Computed values

1. CdMg₃Te₄ [#215], Be substitutional on Cd, alloy with an ordered atomic arrangement: r2SCAN+rVV10 Bader charge of the Be atom in charge state 0 1.56 e